{"compound": "MgIr5Zn6", "space_group": "Immm, #71", "method": "DFT-r2SCAN", "colour CIELAB (L*)": 81, "colour CIELAB (a*)": 1, "colour CIELAB (b*)": 7, "colour CIELAB (C*)": 7}